compound  system  functional  remark  result
Ru(0001) with O adatoms occupying 25% of the hcp hollow sites in a (2×2) array  reaction MoCl5 → MoCl4* + Cl* at a full inhibitor layer of aniline (bound by aniline → C6H6N* + ½ H2; 4.0 per nm²), 1.76 nm² periodic slab, gas held at 10 Pa  transition-state theory on rev-vdW-DF2//r2SCAN+rVV10  not checked against measurements; each molecule is taken to wait as the bound ion; from a constrained structure, not a true saddle; the adsorbed precursor is ionized, so this holds only at about one per cell; the product can fall back, so it assumes a further step that takes 1 s; the top may be a constrained point on the way into the layer; with estimated vibrations  lg(r_net / s⁻¹) per site, competing pathways excluded, T = 250 °C -7.7; lg(r_net / s⁻¹) per site, competing pathways excluded, T = 400 °C -9.1; lg(r_net / s⁻¹) per site, competing pathways excluded, T = 550 °C -10.0
amorphous HfO2 with 6.7 OH/nm²  (cyclopentadienyl)tris(dimethylamido)zirconium adsorbed on a full inhibitor layer of (dimethylamino)trimethylsilane (bound by SiMe3(NMe2) + H* → SiC3H9* + C2H7N; 2.5 per nm²), surface cell area 1.19 nm²  transition-state theory on rev-vdW-DF2//r2SCAN+rVV10  not checked against measurements; one patch of a glass that a learned potential made; with estimated vibrations  log10 k_des (k_des in s⁻¹) for desorption of the intact molecule at 150 °C 12.3
bare cubic TaN(100), distorted  inhibitor layer of pyridine (bound by pyridine → C5H4N* + ½ H2), 1.54 nm² cell  rev-vdW-DF2//r2SCAN+rVV10  r2SCAN+rVV10 missed its lab check on layers' densities and losses; its electronic state is in doubt; r2SCAN+rVV10's magnetism here may be an artefact  reaction energy per molecule for raising the grafting density from 0 to 0.6 nm⁻² -1.81 eV
bare W(110)  reaction Ru(EtCp)2 → C14H17Ru* + H* (by C-H scission; Ru(EtCp)2 = bis(ethylcyclopentadienyl)ruthenium) at a full inhibitor layer of aniline (bound by aniline → C6H6N* + ½ H2; 2.7 per nm²), 1.48 nm² cell  rev-vdW-DF2//r2SCAN+rVV10  not checked against measurements; the inhibitors move aside, over an unknown barrier  TS energy relative to separated reactants 0.75 eV; activation barrier from the adsorbed state 1.62 eV; TS energy on the inhibited surface relative to that on the uninhibited surface, each at its best site 4.21 eV; adsorbed-product state energy with respect to the isolated reactants -0.21 eV